Task: estimate the GGA-PBEsol result for Cs2CuBrCl6 (I4/mmm).
Answer: bulk modulus 16 GPa

Q: What does r2SCAN meta-GGA give for Sc2Zr2Se3S3 (Pm)?
A: The density is 4.341 g/cm³, the mean distance to the nearest neighbour is 2.628 Å, the lattice constant a is 6.442 Å, the lattice constant b is 6.351 Å, the lattice constant c is 6.494 Å and the β of the conventional cell is 119.3 °.